DFT results

InAs:Ga (F-43m, N_Ga = 2.8×10²⁰ cm⁻³, 1.56% of In sites), ordered neutral dopants, r2SCAN+rVV10 lattice parameters of the pristine host, spin-orbit coupling neglected by LAK on r2SCAN geometries (remark: not checked against measurements) -> host-band free-carrier density normalised to the dopant density 0.00
α-Ga2O3:Nb (R-3c) with Nb_Ga on 3.12% of Ga sites, 1.3×10²¹ cm⁻³, periodically repeated neutral dopants, lattice constants fixed at the undoped r2SCAN values, no SOC by TASK on r2SCAN geometries (remark: not checked against measurements; one dopant per cell can't show mixed charge states) -> host-band free-carrier density normalised to the dopant density 0.00